CrAsTe (space group P213) by DFT (r2SCAN) => chromium 3d occupation number per atom 4.8, DOS-weighted average of E − E_VBM over occupied Cr 3d states -1.78 eV, arsenic 4s occupation number per atom 1.7, DOS-weighted average of E − E_VBM over occupied As 4s states -10.29 eV, arsenic 4p occupation number per atom 3.7, DOS-weighted average of E − E_VBM over occupied As 4p states -2.39 eV
δ-AuSn (space group P63/mmc) by DFT (r2SCAN) => reflectance at 450 nm 73 %, reflectance at 550 nm 80 %, reflectance at 633 nm 81 %, reflectance at 650 nm 81 %
RbAg2Cd2Cl7 (space group I4/mmm) by r2SCAN+rVV10 => main component Vzz of the EFG tensor at Cd -4.67 ×10²¹ V/m², Cd quadrupolar asymmetry parameter ηQ 0.00
orthorhombic RbAu2As (space group Cmcm) by hybrid DFT (HSE06) => computed energy band gap 1.42 eV